Calculated properties

At the PBEsol ΔSCF on r²SCAN+rVV10 geometries level, a surface Ru atom (bonded to 6 Al and 4 Ru, and to O of the adsorbate; 0.1 Å above the adsorbate-free surface's top heavy atom) beside intact adsorbed H2O2 on clean RuAl(110) surface (θ = 1.00 nm⁻²) (remark: its lab check passed, but had no case like this; at best metastable, as a reacted form is lower) shows a Ru 3d5/2 binding energy shift relative to the substrate peak of 0.18 eV.

According to r²SCAN ΔSCF on r²SCAN+rVV10 geometries, a Ru atom (in C8H10O2Ru; bonded to 6 C, and to O and 2 Mo of the surface) of reacted tricarbonyl(2,3-dimethylbutadiene)ruthenium (split into C8H10O2Ru (on Mo and O) and CO (on Mo)) on O-covered Mo(110) (0.50 ML, threefold sites, 2×1) (θ = 0.89 nm⁻²) (remark: not checked against measurements; other products may be lower; less sure for a transition metal in a compound) has a core-level Ru 3d5/2 binding-energy shift (relative to Ru bonded to 7 C in gaseous Ru(dmbd)(CO)3, after adding the adsorbate-free surface's work function) of -1.67 eV, an initial-state part of the Ru 3d5/2 shift (relative to Ru bonded to 7 C in gaseous Ru(dmbd)(CO)3, after adding the adsorbate-free surface's work function) of 0.90 eV and a final-state (screening) part of the Ru 3d5/2 shift (relative to Ru bonded to 7 C in gaseous Ru(dmbd)(CO)3, after adding the adsorbate-free surface's work function) of -2.57 eV.